First-principles data

| formula | space group | case | functional | result |
|---|---|---|---|---|
| WSnS4 | Cm | sheet, 2 layers | HSE06 | mean density of states in a window of roughly ±0.2 eV centred on EF 0.187 states/eV per atom |
| SrAl2S4 | Cccm, no. 66 | neutral point defect V_{S} (site 2 of 2), 28-atom simulation cell | HSE06 | calculated largest gap near EF 2.712 eV; calculated energy separation between the highest filled and lowest empty states 2.712 eV |
| Zr6C5O | C2/m | (010) surface, 4.9 Å film | r2SCAN | mean nearest-neighbour distance 2.279 Å; separation of the film's two opposite outermost atomic planes 3.193 Å; smallest interatomic separation 2.253 Å |
| Ti5V3N2 | I4/mmm, no. 139 | - | r2SCAN | mean density of states in a window of roughly ±0.4 eV centred on EF 0.711 states/eV per atom; Voigt–Reuss–Hill shear modulus 102.9 GPa; Young's modulus E in the Hill approximation 262.1 GPa; highest Γ-point phonon frequency of the simulation cell 657.9 1/cm; isotropic Poisson ratio (VRH) 0.274; speed of sound (longitudinal, polycrystalline) 7.981 km s⁻¹ |
| Ti3Pt2NiGe3 | P3m1 | - | LDA | directionally averaged hole effective mass (harmonic mean) 0.816 m0 |
| SnP2O6F2 | P-3 | sheet, 1 layer | rev-vdW-DF2 | energy of cleavage 0.16 J m-2 |
| Hg3S2Se | Cmc21, no. 36 | - | PET-MAD-S 1.6 (machine-learned potential) | lowest zone-center optical phonon frequency (negative if imaginary) 20.06 1/cm |
| Sc2AlSi2 | P4/mbm, no. 127 | - | LDA | mean atomic volume 16.6 A^3/atom |
| Zr4NbN4 | I4/m, no. 87 | - | PBEsol | mean density of states in a window of roughly ±0.2 eV centred on EF 0.343 states/eV per atom; Voigt–Reuss–Hill shear modulus 139.6 GPa; Young's modulus E in the Hill approximation 350.8 GPa; C11 461.4 GPa; C12 170.1 GPa; C13 103.9 GPa |
| Ru2O5 | C2/m, no. 12 | (001) slab, 9.7 Å slab | LDA | work function Φ 6.64 eV |
| NdPtIn | P-62m, no. 189 | (10-10) slab, 6.5 Å slab | PBEsol | mean density of states in a window of roughly ±0.2 eV centred on EF 2.114 states/eV per atom; spin polarization P close to the Fermi level 76.59 %; largest local magnetic moment (spin contribution) 3.428 μB |
| LaCoGe3 | I4mm, no. 107 | - | r2SCAN | mean density of states in a window of roughly ±0.4 eV centred on EF 0.366 states/eV per atom |